Calculated properties

Hf4Mn2In5 in P2/m
functional: r²SCAN with spin–orbit coupling
magnetocrystalline anisotropy energy: 0.085 meV per magnetic atom

amorphous Al1O1.29N0.14 on GaAs
functional: DFT (r2SCAN)
remark: a learned potential made the glass; this method failed its lab check
insulator density: 3.122 g/cm^3
ε∞ of the gate dielectric: 2.936